We ran DFT (r2SCAN) on CaBe3O4 in Pca21 and found that its formation energy is -2.95 eV/atom.
When CsSr4YAs4 in P21/m is calculated with DFT (r2SCAN), the formation energy is -1.23 eV/atom.
When MnGaB in Pnma is calculated with DFT (r2SCAN), the formation energy is 0.13 eV/atom.
When CdTh5S4 in R-3m is calculated with DFT (r2SCAN), the formation energy is -1.59 eV/atom.
We ran DFT (r2SCAN) on WMo2N6 in I41/amd and found that its formation energy is -0.17 eV/atom.
When CrCoIrPdPtZn3 in P4/nmm is calculated with DFT (r2SCAN), the formation energy is -0.25 eV/atom.
When Cs4MgTl4Sn8 in Immm is calculated with DFT (r2SCAN), the formation energy is -0.20 eV/atom.
We ran DFT (r2SCAN) on BaAcMgNbO6 in F-43m and found that its formation energy is -3.31 eV/atom.
When Mn5Al2Si3 in P4/m is calculated with DFT (r2SCAN), the formation energy is -0.29 eV/atom.
We ran DFT (PBEsol) on GeV2N4 in Fd-3m and found that its formation energy is -0.70 eV/atom.
When V3SeF7 in C2/c is calculated with r2SCAN+U, the formation energy is -2.76 eV/atom.
When Mg3(BO3)(CO3)(OH) in P-1 is calculated with hybrid DFT (HSE06), the formation energy is -2.30 eV/atom.
We ran DFT (r2SCAN) on Fe3Ge in Pmmn and found that its formation energy is -0.01 eV/atom.
We ran r2SCAN+rVV10 on CrSi2O2N3 in Imm2 and found that its formation energy is -1.52 eV/atom.
When ScNiAg3Bi3 in P3m1 is calculated with r2SCAN+rVV10, the formation energy is -0.22 eV/atom.
When silver gallium disulfide in I4/mcm is calculated with DFT (r2SCAN), the formation energy is -0.56 eV/atom. Measurements on AgGaS2 (I-42d) find a formation enthalpy of -302.8 kJ/mol, or -0.7846 eV/atom (298 K, EMF).
We ran rev-vdW-DF2 on Th2HfZr3Se6S6 in P1 and found that its formation energy is -1.59 eV/atom.
When aluminium in Fd-3m is calculated with DFT (r2SCAN), the formation energy is 0.81 eV/atom.
When Y3BO3N2 in Pmmm is calculated with DFT (r2SCAN), the formation energy is -2.67 eV/atom.
When Zr3C in Cm (nonmagnetic calculation) is calculated with DFT (r2SCAN), the formation energy is -0.54 eV/atom.
We ran DFT (r2SCAN) on CaNb6Ga in Cmcm and found that its formation energy is -0.10 eV/atom.
We ran DFT (r2SCAN) on Zr7C2 in R3m and found that its formation energy is -0.47 eV/atom.
We ran r2SCAN+rVV10 on OsSe6 in P-1 and found that its formation energy is 0.03 eV/atom.
When Sc5MgSi in P4/mmm is calculated with DFT (r2SCAN), the formation energy is -0.18 eV/atom.